{"formula": "adsorbate-free m-HfO2(001)", "case": "etch step *HfCl + HCl(g) → *HfCl-Cl + H (on 1 O), where Cl is shared with Hf (HCl splitting its H-Cl bond; once the site has reacted with 1 HCl), 1.06 nm^2 surface supercell", "xc": "rev-vdW-DF2//r2SCAN+rVV10", "remark": "not checked against measurements; other bonds change too; the surface is metastable, as it has a lower form", "relative energy of the most energetically favourable product found for the same dissociation (separated reactants taken as zero, bonding possibly unlike that in the equation) [eV]": -1.21}
{"formula": "fluorinated wurtzite ZnO(10-10) with 11.9 F per nm²", "case": "etch step HF(g) → F (on 3 Zn) + H (on 1 O), with the surface's O-Zn parted (HF splitting its H-F bond, starting over Zn and O), supercell cross-section 1.34 nm²", "xc": "HSE06-D3(BJ)//r2SCAN+rVV10", "remark": "not checked against measurements; other bonds change too; the surface is metastable, as it has a lower form", "lowest-energy-product ΔE for the same dissociation, from separated reactants, bonding may differ from the equation [eV]": -1.01}
{"formula": "ZrO2(001) (monoclinic, clean surface)", "case": "etch step HCl(g) → Cl (on 2 Zr) + H (on 1 O), with the surface's O-Zr formed (HCl splitting its H-Cl bond, starting over Zr and O), supercell cross-section 1.07 nm²", "xc": "RPBE//r2SCAN+rVV10", "remark": "not checked against measurements; other bonds change too; the surface is metastable, as it has a lower form", "lowest-energy-product ΔE for the same dissociation, from separated reactants, bonding may differ from the equation [eV]": -1.62}